Simulation summary

At the rev-vdW-DF2 level, the band of the torsion of OH bonded to Ge (mixed with the Ge-O stretch of OH bonded to Ge; the higher in wavenumber of 2 such; one mode per cell) at the reacting site after the step Ge-O-H* + Hf(NMe2)4 → Ge-O-Hf(NMe2)3* + HNMe2 (earlier: GeCl4 binds at O-H and loses Cl as HCl, then H2O replaces the grafted group's Cl with OH, releasing HCl (three times)) on α-cristobalite SiO2(101) with 4.9 single silanols per nm² (1.6 nm² cell) (remark: such values missed their lab check in r2SCAN+rVV10; the product may have lower forms) shows a band position (harmonic approximation) of 812 cm⁻¹.